[RPBE at r2SCAN's lattice] GaN, Be–Si complex (Be_{Ga}–Si_{Ga}), charge 0, Cs symmetry: ⟨d(Si–N)⟩ over 4 N neighbors of the defect Si = 1.785 Å, ⟨d(Be–N)⟩ over 3 N neighbors of the defect Be = 1.782 Å